a-InGaZnO (In:Ga:Zn = 3:1:1), In atom (bonded to 6 O at 2.09 to 2.36 Å), melt-quench model no. 4, without defects; r²SCAN with semicore states (remark: such values missed their lab check, which had only other elements; a learned potential made the glass); quadrupole coupling C_Q of ¹¹⁵In -279 MHz
a-InGaZnO (In:Ga:Zn = 5:1:6), In atom (bonded to 6 O at 2.12 to 2.36 Å), melt-quench model no. 4, without defects; r²SCAN with semicore states (remark: such values missed their lab check, which had only other elements; a learned potential made the glass; the sign means little, as η is near 1); quadrupole coupling C_Q of ¹¹⁵In -189 MHz
a-InGaZnO (In:Ga:Zn = 1:3:6), In atom (bonded to 6 O at 2.13 to 2.30 Å), melt-quench model no. 4, without defects; DFT-r2SCAN (remark: such values missed their lab check, which had only other elements; a learned potential made the glass); quadrupole coupling C_Q of ¹¹⁵In 182 MHz; field-gradient asymmetry η 0.89
a-InGaZnO (In:Ga:Zn = 1:1:2), In atom (bonded to 6 O; 3.15 Å from the defect) at an O vacancy holding one H (charge -1; as H on metal; the missing O was bonded to 1 In, 1 Ga and 2 Zn; nearest metals In at 1.7 Å, In at 2.1 Å, Zn at 2.2 Å, Ga at 2.7 Å and Zn at 3.2 Å); HSE06 on r²SCAN geometries (remark: such values missed their lab check, which had only other elements; a learned potential made the glass; metals trap two of the electrons, and in HSE06 such forms are almost never as stable as charge +1; includes a lasting rearrangement of the glass); quadrupole coupling C_Q of ¹¹⁵In -281 MHz
amorphous InGaZnO4 (cooled at 270 K/ps), In atom (with a share of the trapped electrons; neighbours O at 2.10, 2.17, 2.20 and 2.34 Å; nearest metal In at 2.80 Å; 3.9 Å from the defect) at interstitial H (charge -1; as a hydroxyl; nearest metals Zn at 2.5 Å, In at 2.7 Å, Ga at 2.9 Å, In at 3.0 Å and In at 3.0 Å); LAK on r²SCAN geometries (remark: such values missed their lab check, which had only other elements; a learned potential made the glass; it may ionize in a larger cell; metals trap two of the electrons, and in HSE06 such forms are almost never as stable as charge +1); quadrupole coupling C_Q of ¹¹⁵In 321 MHz; field-gradient asymmetry η 0.84
amorphous In-Ga-Zn oxide (In:Ga:Zn = 2:1:1), In atom (bonded to 5 O and 1 H; to 5 O without the defect; 1.78 Å from the defect) at an O vacancy holding one H (charge -1; as H on metal; the missing O was bonded to 1 In, 1 Ga and 2 Zn; nearest metals In at 1.8 Å, Zn at 2.0 Å, Zn at 2.3 Å, Ga at 2.7 Å and Ga at 3.5 Å); DFT-r2SCAN (remark: such values missed their lab check, which had only other elements; a learned potential made the glass; it may ionize in a larger cell; metals trap two of the electrons, and in HSE06 such forms are almost never as stable as charge +1); quadrupole coupling C_Q of ¹¹⁵In -305 MHz; field-gradient asymmetry η 0.25
a-In-Ga-O (cation ratio In:Ga = 3:1), In atom (bonded to 6 O; 3.58 Å from the defect) at interstitial H (charge -1; as a hydroxyl; nearest metals In at 2.6 Å, Ga at 2.8 Å, Ga at 2.8 Å, In at 2.9 Å and Ga at 3.0 Å); LAK on r²SCAN geometries (remark: such values missed their lab check, which had only other elements; a learned potential made the glass; it may ionize in a larger cell; metals trap two of the electrons, and in HSE06 such forms are almost never as stable as charge +1); quadrupole coupling C_Q of ¹¹⁵In -270 MHz
a-InGaZnO (In:Ga:Zn = 3:1:2), In atom (neighbours O at 2.18, 2.19, 2.20, 2.26 and 2.38 Å; H at 1.79 Å; nearest metal Zn at 3.04 Å; 1.79 Å from the defect) at an O vacancy holding one H (charge +1; as H on metal; the missing O was bonded to 3 In; nearest metals In at 2.0 Å, In at 2.3 Å, In at 2.5 Å, Zn at 3.6 Å and In at 3.7 Å); LAK on r²SCAN geometries (remark: such values missed their lab check, which had only other elements; a learned potential made the glass); quadrupole coupling C_Q of ¹¹⁵In -288 MHz; field-gradient asymmetry η 0.56